First-principles data

PBEsol predicts that trigonal ZrCe2O6 (P-3m1) has a computed minimum vertical band gap of 1.900 eV.